Computed values

When the removal of one surface atom as SiH4(g) on initially bare 4H-SiC(11-20), after adsorbing 7.5 H per nm² (1.07 nm² cell) is calculated with RPBE//r2SCAN+rVV10 (remark: not checked against measurements; an upper bound), the removal energy of the most easily removed site found, with surface species providing any ligands is 5.96 eV.

When the removal of one surface atom as WF(g) on F-covered W(100) at a coverage of 10.0 F atoms/nm², starting from the clean surface (lateral cell area of 0.80 nm²) is calculated with RPBE//r2SCAN+rVV10 (remark: not checked against measurements; an upper bound; r2SCAN+rVV10's magnetism here may be an artefact), the removal energy of the most easily removed site found, with surface species providing any ligands is 7.43 eV.

When the removal of one surface atom as MoBr2(g) on Br-covered Mo(211) at a coverage of 16.5 Br atoms/nm², starting from the clean surface (lateral cell area of 0.97 nm²) is calculated with rev-vdW-DF2//r2SCAN+rVV10 (remark: not checked against measurements; a rebuilt layer, which a real surface needn't reach; an upper bound), the removal energy of the most easily removed site found, with surface species providing any ligands is 4.57 eV.

We ran RPBE//r2SCAN+rVV10 on the removal of one surface atom as CBr2(g) on diamond(100)-(2×1), with one H on each dimer atom, after replacing 15.8 H per nm² by Br (1.01 nm² cell) (remark: not checked against measurements; a rebuilt layer, which a real surface needn't reach; an upper bound; its electronic state is in doubt) and found that its removal energy of the most easily removed site found, with surface species providing any ligands is 2.60 eV.

We ran r2SCAN+rVV10 on the removal of one surface atom as SiI4(g) on initially bare Si(100), with buckled dimers (p(2×2)), after adsorbing 5.1 I per nm² (1.18 nm² cell) (remark: not checked against measurements; an upper bound) and found that its removal energy of the most easily removed site found, with surface species providing any ligands is 6.58 eV.

When the removal of one surface atom as TiF4(g) on fluorinated anatase TiO$_2$(001) (F_term = 4.7 nm⁻²) after exchanging 3.1 O nm⁻² for 2 F each (lateral cell area of 1.28 nm²) is calculated with r2SCAN+rVV10 (remark: not checked against measurements; a rebuilt layer, which a real surface needn't reach; an upper bound), the removal energy of the most easily removed site found, with surface species providing any ligands is 3.90 eV.

We ran RPBE//r2SCAN+rVV10 on the removal of one surface atom as Rh(g) on S-covered Rh(111) at a coverage of 12.1 S atoms/nm², starting from the clean surface (lateral cell area of 0.75 nm²) (remark: not checked against measurements; a rebuilt layer, which a real surface needn't reach; an upper bound; r2SCAN+rVV10's magnetism here may be an artefact) and found that its removal energy of the most easily removed site found, with surface species providing any ligands is 5.40 eV.

When the removal of one surface atom as GeCl3(g) on Ge(111):Cl (one Cl atop each top-layer Ge atom) at an added Cl coverage of 6.4 per nm² (lateral cell area of 1.25 nm²) is calculated with HSE06//r2SCAN+rVV10 (remark: not checked against measurements; a rebuilt layer, which a real surface needn't reach; an upper bound), the removal energy of the most easily removed site found, with surface species providing any ligands is 1.83 eV.

We ran r2SCAN+rVV10 on the removal of one surface atom as CuCl(g) on surface formed by adsorbing HCl on bare Cu$_2$O(111) at an areal density of 4.8 nm⁻² (lateral cell area of 1.24 nm²) (remark: not checked against measurements; a rebuilt layer, which a real surface needn't reach; an upper bound) and found that its removal energy of the most easily removed site found, with surface species providing any ligands is 3.24 eV.

When the removal of one surface atom as SiS(g) on initially bare Si-Co-Si-trilayer-terminated CoSi$_2$(111) after adsorption of 8.2 S per nm² (lateral cell area of 1.10 nm²) is calculated with RPBE//r2SCAN+rVV10 (remark: not checked against measurements; a rebuilt layer, which a real surface needn't reach; an upper bound), the removal energy of the most easily removed site found, with surface species providing any ligands is 2.57 eV.

We ran RPBE//r2SCAN+rVV10 on the removal of one surface atom as AuF3(g) on F-covered Au(100) at a coverage of 8.9 F atoms/nm², starting from the clean surface (lateral cell area of 1.34 nm²) (remark: not checked against measurements; a rebuilt layer, which a real surface needn't reach; an upper bound) and found that its removal energy of the most easily removed site found, with surface species providing any ligands is 1.60 eV.

We ran r2SCAN+rVV10 on the removal of one surface atom as SrF2(g) on tetragonal SrTiO$_3$(001), SrO-ended, hydroxylated and restructured, bearing OH bridged between two Sr as well as lattice OH, with 3.3 HF nm⁻² adsorbed (lateral cell area of 1.21 nm²) (remark: not checked against measurements; an upper bound) and found that its removal energy of the most easily removed site found, with surface species providing any ligands is 4.72 eV.

When the removal of one surface atom as Nb(g) on N-covered Nb(110) at a coverage of 4.3 N atoms/nm², starting from the clean surface (lateral cell area of 0.92 nm²) is calculated with RPBE//r2SCAN+rVV10 (remark: not checked against measurements; an upper bound), the removal energy of the most easily removed site found, with surface species providing any ligands is 7.35 eV.

When the removal of one surface atom as GaCl3(g) on GaN(10-10) terminated by one NH$_2$ per top Ga and one H per top N, after NH$_2$→Cl substitution of 6.1 per nm² (lateral cell area of 0.99 nm²) is calculated with r2SCAN+rVV10 (remark: not checked against measurements; an upper bound), the removal energy of the most easily removed site found, with surface species providing any ligands is 6.16 eV.

When the removal of one surface atom as TaCl5(g) on initially bare c-TaN(100), with 2.6 N per nm² each exchanged for 3 Cl (lateral cell area of 0.77 nm²) is calculated with r2SCAN+rVV10 (remark: not checked against measurements; an upper bound; r2SCAN+rVV10's magnetism here may be an artefact; the starting surface has a lower form), the removal energy of the most easily removed site found, with surface species providing any ligands is 6.73 eV.

We ran r2SCAN+rVV10 on the removal of one surface atom as GeH(g) on Si$_{0.5}$Ge$_{0.5}$(100) with the buckled-dimer p(2×2) reconstruction, originally bare, with an adsorbed H density of 6.5 atoms nm⁻² (lateral cell area of 1.23 nm²) (remark: not checked against measurements; an upper bound; one random arrangement of the alloy) and found that its removal energy of the most easily removed site found, with surface species providing any ligands is 5.93 eV.